Simulation summary

At the DFT-PBEsol level, the (100) surface of In2AlAs3 in Imm2 (8.4 Å film) shows a specific surface energy of 0.61 J m⁻².
According to DFT-PBE, a thin film exposing the (001) face of Cr (roughly 10 Å in thickness, outermost Cr sites occupied by Mn) (remark: doubtful) has a net spin moment of 0.77 μB per atom.
At the DFT-PBE level, Ag2Cu3Cl4Br in No. 160 shows a mean atomic volume of 23.1 Å³/atom.
According to PBE+D3, cubic AlP has a calculated largest gap near EF of 1.623 eV and a calculated occupied-unoccupied gap of 1.623 eV. When AlP (F-43m) is measured, the band gap is 2.45 eV (zincblende, 298 K, indirect).